According to PBE, TiCrN₂ (P3m1) has an electronic density of states near the Fermi level (within about 0.2 eV) of 0.668 states/eV per atom, an average v_F of 3.348 10⁵ m/s, a DOS spin polarization near E_F of -18.25 % and a max. atomic spin moment m_s of 2.115 μB.
At the r2SCAN level, SiGe₅N₈ (Pm) (remark: doubtful) shows an orientationally averaged effective hole mass (harmonic average) of 7.401 m_e.
According to PBEsol, Ru6CN2 (P312) has a mass per unit volume of 10.70 g/cm^3, a mean nearest-neighbour distance of 2.037 Å, a unit-cell edge length a of 4.860 Å, a c lattice constant of 4.905 Å and an average distance from the Ru site to its 3 nearest neighbors of 2.040 Å.
According to vdW-DF-cx, a sheet of HfZrTiSe₆ (-1.2% in-plane biaxial strain) (remark: doubtful) has an electronic density of states near the Fermi level (within about 0.2 eV) of 0.146 states/eV per atom.